DFT (LDA) run on AlGa2Ni2(11-20) slab (P-3m1, No. 164), 4.0 Å thick finished: density of states N(E) averaged over approximately EF ± 0.2 eV = 0.674 states/eV per atom
r2SCAN+SOC run on Ti5NbAl6 (Immm), (001) surface, 11.9 Å film finished: density of states N(E) averaged over approximately EF ± 0.2 eV = 0.737 states/eV per atom
DFT-HSE06 run on Co4AgSe8 (F-43m), (001) surface, 14.9 Å film finished: density of states N(E) averaged over approximately EF ± 0.2 eV = 0.302 states/eV per atom
DFT-HSE06 run on Ge2NbSc2Ta (P-4m2, No. 115) finished: density of states N(E) averaged over approximately EF ± 0.2 eV = 0.783 states/eV per atom
HSE03 run on Al3MnSi2Y3(10-10) slab (P-62m, No. 189), 11.8 Å thick (remark: not the ground state) finished: density of states N(E) averaged over approximately EF ± 0.2 eV = 0.375 states/eV per atom, spin polarization near the Fermi level = -30.05 %, maximum atom-resolved spin moment = 3.648 Bohr magnetons
HISS run on Fe2Ge(100) slab (I4/mmm, No. 139), 7.6 Å thick finished: density of states N(E) averaged over approximately EF ± 0.2 eV = 0.216 states/eV per atom, spin polarization near the Fermi level = -10.35 %, maximum atom-resolved spin moment = 3.136 Bohr magnetons
DFT-HSE06 run on AsGa3InSb3(010) slab (Cm, No. 8), 5.5 Å thick finished: density of states N(E) averaged over approximately EF ± 0.2 eV = 0.272 states/eV per atom
vdW-DF-cx run on Cu4Pt7(010) slab (P-1, No. 2), 13.8 Å thick finished: density of states N(E) averaged over approximately EF ± 0.2 eV = 1.013 states/eV per atom
DFT-HSE06 run on Fe2MgSc3(110) slab (P4/mmm, No. 123), 4.4 Å thick finished: density of states N(E) averaged over approximately EF ± 0.2 eV = 0.731 states/eV per atom
DFT (LDA) run on BiIn5(10-10) slab (R32, No. 155), 9.9 Å thick (remark: doubtful: the cells may differ in a second way, such as a distortion that only some of them made, so their differences needn't come from the stated change) finished: density of states N(E) averaged over approximately EF ± 0.2 eV = 0.381 states/eV per atom
DFT-r2SCAN run on MgTiZn(001) slab (P4/nmm, No. 129), 10.3 Å thick finished: density of states N(E) averaged over approximately EF ± 0.2 eV = 0.456 states/eV per atom
DFT-r2SCAN run on Hf2NbGa, (110) film, about 7 Å thick finished: density of states N(E) averaged over approximately EF ± 0.2 eV = 1.000 states/eV per atom
DFT-HSE06 run on Ni8Ru(100) slab (I4/mmm, No. 139), 11.2 Å thick (remark: doubtful: the cells may be in different spin or electronic states, so their differences needn't come from the stated change) finished: density of states N(E) averaged over approximately EF ± 0.2 eV = 0.254 states/eV per atom, spin polarization near the Fermi level = -13.23 %
MVS run on Hf5Pd3(110) slab (P4/mmm, No. 123), 4.6 Å thick finished: density of states N(E) averaged over approximately EF ± 0.2 eV = 0.895 states/eV per atom
PBEsol+SOC run on Co8N (Fm-3m), (111) surface, 4.1 Å film finished: density of states N(E) averaged over approximately EF ± 0.2 eV = 0.955 states/eV per atom, maximum atom-resolved spin moment = 1.872 Bohr magnetons, maximum absolute site-resolved orbital moment m_orb = 0.096 Bohr magnetons
DFT-PBEsol run on BiGaSr4(010) slab (C2/c, No. 15), 14.7 Å thick finished: density of states N(E) averaged over approximately EF ± 0.2 eV = 0.666 states/eV per atom